Computed values

Crystal & Space group & Case & Theory & Result \\
\hline
zircon-type scandium phosphate & I4$_{1}$/amd & ε$_{biax}$ = +2% in the (001) plane, all other strains zero & PBE & total energy per atom referenced to zero strain 6.247 meV atom⁻¹; average in-plane stress (tensile positive) 4.848 GPa \\
BaNCTeCl & P2$_{1}$/m & biaxial ε$_{∥}$ = -1.2%, (100) plane & PET-OMat-S (machine-learned potential) & total energy per atom referenced to zero strain 0.625 meV atom⁻¹; average in-plane stress (tensile positive) -0.298 GPa \\
Sc$_{2}$AlN$_{3}$ & P$\bar{3}$m1 & +2% axial strain in the [1$\bar{1}$00] direction & rSCAN & total energy per atom referenced to zero strain 4.546 meV atom⁻¹; uniaxial stress (tension positive) 7.095 GPa \\
Hf3ZrO8 & Amm2 & -1% uniaxial strain along [001] & PBE & total energy per atom referenced to zero strain 1.085 meV atom⁻¹; uniaxial stress (tension positive) -2.750 GPa \\